Cu2 Rh1 Sn1 (space group P4/mmm) | r2SCAN meta-GGA | imaginary part of the dielectric constant due to interband transitions at 0.5 eV: 23 | imaginary part of the dielectric constant due to interband transitions at 0.75 eV: 29 | imaginary part of the dielectric constant due to interband transitions at 1 eV: 26 | imaginary part of the dielectric constant due to interband transitions at 1.25 eV: 18 | imaginary part of the dielectric constant due to interband transitions at 1.5 eV: 15 | imaginary part of the dielectric constant due to interband transitions at 2 eV: 13
Ag7 Ga1 In4 (space group C2/m) | r2SCAN meta-GGA | imaginary part of the dielectric constant due to interband transitions at 0.5 eV: 111 | imaginary part of the dielectric constant due to interband transitions at 0.75 eV: 74 | imaginary part of the dielectric constant due to interband transitions at 1 eV: 56 | imaginary part of the dielectric constant due to interband transitions at 1.25 eV: 45 | imaginary part of the dielectric constant due to interband transitions at 1.5 eV: 36 | imaginary part of the dielectric constant due to interband transitions at 2 eV: 22